Calculated properties

Compound & Symmetry & System & Method & Remark & Result \\
\hline
gaseous Ta(SiH3)F4 & - & name: tetrafluoro(silyl)tantalum & binary-encounter-Bethe (BEB) theory on G0W0 levels//ωB97X-D3(BJ) & not checked against measurements & total electron impact ionisation cross-section at 100 eV 12.7 Å²; total electron impact ionisation cross-section at 200 eV 10.9 Å²; total electron impact ionisation cross-section at 500 eV 6.89 Å²; total electron impact ionisation cross-section at 1000 eV 4.31 Å² \\
near-interface N_O in an a-HfO2/a-In3GaZn2O8 stack & - & distance to interface 1 = 0.5 Å, in a-In3GaZn2O8, nearest neighbors 1 × Ga, 1 × Hf, 1 × Zn & HISS & one site in one model; includes a wider rearrangement of the stack; not converged with the cell's size; its depth differs with its charge; the same calculation in HSE06 missed its lab check & Hubbard U of the defect level, U_eff, with q = +4 as the middle charge state -0.54 eV; Hubbard U of the defect level, U_eff, with q = +3 as the middle charge state 0.05 eV \\
arsenic vacancy with 2 added fluorine atoms near the interface of Al2O3 on Ga-terminated GaAs(001) & - & 1.7 Å into the GaAs from interface 1, its upper cation-terminated (001) face against Al2O3 & r²SCAN & one site in one model; a metastable level in HSE06; the same calculation in HSE06 missed its lab check & ε(+1/0) − E_VBM, GaAs 0.64 eV; ε(0/-1) − E_VBM, GaAs 0.48 eV \\
polar orthorhombic hafnium oxide & #29 & substitutional fluorine impurity at the oxygen site neighboring a substitutional carbon impurity at the oxygen site (FO–CO), charge +2, spin 1/2, on the O site with 3 Hf at a mean 2.10 Å and the O site with 3 Hf at a mean 2.10 Å, about C1 symmetry, nucleus: Hf with 6 O at 2.04 to 2.26 Å and 1 C at 2.47 Å, 2.47 Å from the atom with the most spin & PBEsol on HSE06 geometries & the electron may be partly the host's own; the isotropic part lacks core polarization & Hf-177 isotropic HFCC 97.5 MHz; dipolar ¹⁷⁷Hf hyperfine coupling constant T (A∥ = a_iso + 2T) 8.69 MHz \\
gallium zinc oxide (amorphous, 1 Ga per 1 Zn) & - & Ga atom (with a share of the trapped electrons; neighbours O at 1.87, 1.88 and 2.03 Å; H at 1.99 Å; nearest metal Zn at 2.40 Å; 1.72 Å from the defect) at an O vacancy holding one H (charge -1; as H on metal; the missing O was bonded to 2 Ga and 1 Zn; nearest metals Ga at 1.7 Å, Ga at 2.0 Å, Zn at 2.2 Å, Ga at 3.6 Å and Ga at 3.6 Å) & HSE06 ΔSCF on r²SCAN geometries & not checked against measurements; a learned potential made the glass; metals trap two of the electrons; without the cell's charged background, about 0.2 eV higher per unit of positive charge & Ga 2p BE shift vs. mean Ga BE of the defect-free film -0.58 eV \\
wet-etch step in which aqueous F⁻ with NH4⁺ cleaves the Si-Si bond of SiH(SiH3)(OH)-SiH3 (cluster model of Si) & - & associative route in 1 M pre-associated etchant with 3 extra explicit solvent waters & ωB97M-V/SMD//B3LYP-D4 & this method missed its lab check & ΔG of the product complex vs. separated reactants (25 °C) -74.5 kJ/mol \\
a free-standing (101) film of 6 cation layers cut from anatase (I41/amd) TiO2 & - & 2×1 cell, bare, doped with 1 Sr for Ti and 1 O vacancy per 39 Å² cell, dopants in the outermost cation layer & PBEsol on r²SCAN+rVV10 geometries & the same calculation in r2SCAN+rVV10 missed its lab check; includes a lasting rearrangement of the host & segregation energy relative to the film centre, negative if favourable -1.148 eV per Sr \\
the reaction Ir(C2H4)2(Cp)* → Ir(C2H4)2* + (Cp)* on Ir(111) precovered with 3.7 NH per nm² & - & 1.61 nm² cell & RPBE//rev-vdW-DF2 & the layer has a lower arrangement that the search missed; the search may have missed a lower arrangement of the layer; a lower path, on which other bonds change too, may exist; the saddle is mainly another motion than the bond's breaking & forward barrier Ea,fwd, referenced to the adsorbed reactant 2.38 eV; Ea,app (from the gas-phase reactant) 2.48 eV \\
AlN(0001), with three F for every four top Al atoms & - & surface Al atom (bonded to F and 3 N; 1.8 Å below the adsorbate-free surface's top heavy atom) beside reacted ZnEt2 (split into C2H5Zn (on F) and C2H5 (on Al)), coverage 1.00 per nm² & PBEsol ΔSCF on r²SCAN+rVV10 geometries & its lab check passed, but had no case like this; the slab has an unscreened polarization field; the slab's own field lowers the top's lines by roughly 0.55 eV against the substrate's; its calibration, in a metal, may not carry over; other products may be lower & Al 2p3/2 binding energy (referenced to the vacuum level of the adsorbate-free surface, calibrated to one measured line) 79.83 eV \\
periclase (magnesium oxide) & - & substitutional vanadium impurity at the magnesium site, spin-polarized, total moment 1 μB at charge state +2 and 2 μB at charge state +1 & HISS & such values missed their lab check & structural relaxation energy of the q = +2 state from the atomic positions of the q = +1 state 1.36 eV; HR factor, q = +2, starting at the q = +1 geometry 17; effective phonon energy ħΩ in charge state +2, along the +2/+1 configuration coordinate 77 meV; structural relaxation energy of the q = +1 state from the atomic positions of the q = +2 state 1.39 eV; HR factor, q = +1, starting at the q = +2 geometry 18; effective phonon energy ħΩ in charge state +1, along the +2/+1 configuration coordinate 72 meV \\
reaction Al(CH3CH(CH2)CH3)(dmap)* → Al(CH3CH(CH2)CH3)* + dmap* on Al/Cu-terminated η2-CuAl(001) (axes b < c < a) & - & dmap: 1-dimethylamino-2-propoxide & rev-vdW-DF2 & DFT didn't follow the whole path & dTS(Al-O), breaking bond 3.05 Å; ν‡ (magnitude of the imaginary frequency, fixed slab) 71 cm^-1; E_ZPE(TS) − E_ZPE(IS) -0.03 eV \\
beta-gallium oxide & - & substitutional beryllium impurity at the gallium site (BeGa), Ga sublattice position coordinated by 4 O atoms, mean separation 1.84 Å, total spin magnetization 1 μB (charge state 0), 0 μB (charge state -1) & r²SCAN + one-dimensional multiphonon theory with HSE06 coupling & the host also self-traps holes; from an extrapolated curve; near or past the s-wave limit, so it only shows fast capture; such values missed their lab check badly, and real capture can be far faster & hole capture cross section by direct multiphonon emission at 300 K for the defect in charge state -1 4.6e-13 cm² \\
polar o-phase (Pca21) ZrO2 containing uncompensated O vacancies at a site concentration of 1.56% & - & epitaxially matched to polar-phase (111) at 0% in-plane biaxial strain, oriented to minimize its own energy, Zr32O63 cell & HSE06 on r²SCAN+rVV10 geometries & not checked against measurements & computed band gap (counting any defect levels) 2.32 eV \\
reaction Al(CH3CH(CH2)CH3)3* → Al(CH3CH(CH2)CH3)2* + CH3CH(CH2)CH3* on Al/Ni-terminated NiAl(110) precovered with 2.4 Me-amd per nm² & - & 1.64 nm² cell, Me-amd: N,N'-dimethylacetamidinate & rev-vdW-DF2 & this method missed its lab check on clean surfaces' barriers; it may split as it lands; the layer rearranges into a higher form than its reference, and a lower one may exist & forward barrier Ea,fwd, referenced to the adsorbed reactant 0.76 eV \\
aqueous conversion of [ReO3(C6H5O2)(H2O)] (distorted octahedral, singlet, ligand bound by 1 phenolic O and 1 phenolic OH, protonated at coordinated phenolic O) to [ReO2(C6H4O2)(OH)(H2O)] (octahedral, singlet, ligand bound by 2 phenolic O) & - & balanced by liquid water; ligand, in any protonation state: catecholate & PBE0-D3(BJ)/SMD//B3LYP-D4 with no outer waters & not checked against measurements & ΔG° at 25 °C 2.2 kJ/mol \\
Ge(100)-(2×1) with 0.5 ML SH and 0.5 ML H (one of each on every dimer, SH all on one side of the row) & - & band of the symmetric Si-C stretch of CH3 bonded to Si (one mode per cell) at the reacting site after the step S-H* + SiMe3(NMe2) → S-SiMe3* + HNMe2, A_cell = 1.3 nm² & PBEsol & the product may have lower forms & bond length averaged over the stretching bonds 1.869 Å \\
(100) surface of β-ZrF4 with one ZrF4 unit added & - & reaction Zr(en)* + 4 F* → ZrF4(en)(g) (en = ethylenediamine) at the added Zr atom (originally bonded to 6 F), A = 1.54 nm² per surface cell & RPBE//r²SCAN+rVV10 & not checked against measurements & etch product desorption energy 0.28 eV \\
indium zinc oxide (amorphous, 2 In per 1 Zn) & - & Zn atom (bonded to 4 O; 2.42 Å from the defect) at interstitial H (charge +1; as a hydroxyl; nearest metals Zn at 2.3 Å, Zn at 2.4 Å, In at 2.7 Å, Zn at 2.9 Å and In at 2.9 Å) & HSE06 on r²SCAN geometries & such values missed their lab check; a learned potential made the glass & C_Q(⁶⁷Zn) 32.1 MHz \\
bare Ti(0001) & - & ordered monolayer of the amine C6H7N (R-NH2 → RNH2*, R = phenyl) & optB88-vdW on rev-vdW-DF2 geometries & not checked against measurements; r2SCAN+rVV10's magnetism here may be an artefact; a small difference, which magnifies errors; at one density or more, not every molecule is bonded to the surface; at one density or more, a ring has leant over, and binds through its carbons; at one density or more, without spin, though the layer may be magnetic & energy change per molecule added on taking the packing density from 3.37 to 3.85 per nm² (negative if energy is released) 1.9 eV; energy change per molecule added on taking the packing density from 3.85 to 4.49 per nm² (negative if energy is released) -0.9 eV \\
an intermediate of the gas-phase silylation Pt(CH3)2(cod) + Si2Cl6 → Pt(SiCl3)(CH3)(cod) + SiCl3CH3 & - & singlet, whose only reacting bonds are the old Pt-C and the new Pt-Si; cod: 1,5-cyclooctadiene & PBE0-D3(BJ)//ωB97X-D3(BJ) & not checked against measurements & enthalpy at 298 K with respect to the infinitely separated reactants -65.7 kJ/mol \\
clean p(2×2)-reconstructed Si0.5Ge0.5(100) surface with asymmetric dimers & - & surface Ge atom (bonded to 2 Si and Ge, and to S of the adsorbate; 0.5 Å below the adsorbate-free surface's top heavy atom) beside reacted SF6 (split into F3S (on Ge), F (on Ge) and 2 × F (on Si)), at a coverage of 0.82/nm² & HSE06 ΔSCF on r²SCAN+rVV10 geometries & its lab check passed, but had no case like this; one random arrangement of the alloy; a 3p hole stands in for the 3d one; other products may be lower & Ge 3d5/2 binding energy (referenced to the vacuum level of the adsorbate-free surface, calibrated to one measured line) 34.53 eV; Ge 3d5/2 chemical shift referenced to the substrate's own Ge 3d5/2 line 0.59 eV \\
amorphous In-Ga oxide (In:Ga = 1:1) & - & O atom (bonded to 2 In and 1 Ga; 3.60 Å from the defect) at an O vacancy (charge 0; the missing O was bonded to 3 In and 1 Ga; nearest metals In at 1.7 Å, Ga at 1.8 Å, In at 2.2 Å, In at 2.6 Å and Ga at 3.0 Å) & HSE06 on r²SCAN geometries & such values missed their lab check; a learned potential made the glass & electric quadrupole coupling constant C_Q of the O-17 nucleus 4.90 MHz \\
diffusion of the Si vacancy along the coincidence interface of C54 TiSi2(001) with N-terminated wurtzite AlN(000-1) & - & matched at 4:9 surface cells, rotated by 0.1°, AlN strained by 2.5% and 1.9%, with a the shortest axis and c the longest & RPBE & the same calculation in r2SCAN missed its lab check; an idealized interface & ΔE_seg (reference: same defect in bulk TiSi2, negative = segregation favored) -1.86 eV \\
cubic yttrium oxide & #206 & substitutional copper impurity at the yttrium site (CuY), Y sublattice position coordinated by 6 O atoms, mean separation 2.28 Å, total spin magnetization 1 μB (charge state -1), 0 μB (charge state -2) & HISS & it has rearranged away from the named sites; the host also self-traps holes; such barriers missed their lab check, and real ones can be far lower & hole capture barrier from Marcus theory (initial charge state -2) 0.86 eV \\